{"formula": "ordered Sn0.5Si0.5F3", "sg": "P1, no. 1", "xc": "PBEsol", "largest longitudinal piezoelectric stress coefficient [C/m²]": 1.55, "hydrostatic piezoelectric coefficient [pC/N]": 74.2, "largest coupling of a longitudinal thickness vibration [%]": 46.1, "largest coupling of a shear thickness vibration [%]": 37.3, "largest transverse coefficient e31,f of a clamped film [C/m²]": 1.22, "largest harvesting figure e31,f²/ε [GPa]": 6.7}